Simulation summary

* TaV7 (space group I4/mmm): PET-MAD-S 1.6 (machine-learned potential) softest optical mode frequency at q = 0 (negative if unstable) 119.6 cm-1
* Sc4SnAsTe2 (space group P2/m): r²SCAN-L electronic DOS in a window of about ±0.2 eV centered on the Fermi energy 0.381 states/eV per atom
* WCo3Si5 (space group I-4m2), +0.8% biaxial strain in the (001) plane: r2SCAN meta-GGA atomic volume 13 Å3/atom
* Cu3AsS4 (space group Pmn21): DFT (PBEsol) calculated band-gap energy 0.0 eV [measured: band gap 1.28 eV (enargite)]
* MnFeNi4Ga2 (space group P4/mmm): DFT-LDA (remark: without LO-TO splitting) ω_max(Γ) 297 cm-1
* Y3Cu4Al2 (space group C2/m): HSE06 hybrid DFT formation energy from the elements -0.4 eV/atom
* Co5Pd (space group P-3m1): r2SCAN meta-GGA atomic volume 12 Å3/atom
* Ir7In (space group Fm-3m): BLYP formation energy from the elements 0.1 eV/atom